compound	space group	case	method	remark	result
HgZnSe2	P3m1	(11-20) surface, 8.3 Å film	r2SCAN meta-GGA	-	IP 5.90 eV
VCoSi	F-43m	-	PET-OMat-S (machine-learned potential)	-	shear modulus (VRH average) 95.86 GPa; isotropic Young's modulus in the Voigt–Reuss–Hill (VRH) scheme 246.2 GPa; C11 315.4 GPa; C12 127.7 GPa; C44 97.22 GPa; ν$_{H}$ 0.284
3R-molybdenum(IV) selenide	-	nanosheet, number of layers: 4	PBE+D3(BJ)	doubtful	E$_{vac}$ − E$_{CBM}$ 3.96 eV
CsTlI2Br	P4/mmm	-	GGA-PBE	doubtful: the cell and its end members may not have kept one structure	CsTlBr$_{3}$–CsTlI$_{3}$ mixing energy (Pm$\bar{3}$m endmembers as reference) 2.824 meV/atom